Calculations on BiNbO4 (space group Cmc2_1, No. 36) (uniaxially strained by +1% along [100]) with HSE yield a calculated band gap of 3.7 eV. In experiments on unstrained BiNbO4 (phase not stated), the band gap is 2.6 eV.
Calculations on NbW3S3Se5 (space group P3m1, No. 156) (P = 1 GPa) with LDA yield a density of states within about 0.4 eV of the Fermi level of 0.232 states/eV per atom.
With PET-OMAD-S+D3(BJ) (machine-learned potential), we obtain for AlPGeS (space group P3m1) a volume of 20 Å³/atom.
With HSE06+D3(BJ), we obtain for C23H12F3NO6S4 (space group P-1, No. 2) (P = 2 GPa) (remark: doubtful: the cell isn't fully relaxed) a calculated band gap of 1.6 eV.